Calculated properties

formula; space group; theory; remark; E_f [eV per atom]
orthorhombic SnVS₄; Imma; r2SCAN+rVV10; doubtful: it includes the strain energy of another functional's geometry; -0.77